Within r²SCAN, a Si vacancy near the interface of nitrided SiO<sub>2</sub> on the polar faces of 4H-SiC (3.2 Å into the 4H-SiC from interface 1, the Si face, (0001), of 4H-SiC against nitrided SiO2, at a site bonded to 4 C) (remark: one site in one model; the defect moves or rebonds away from this site; a broken-symmetry spin state; the same calculation in HSE06 missed its lab check) is found to have a transition level above valence band of 4H-SiC (0/-2) of 1.48 eV.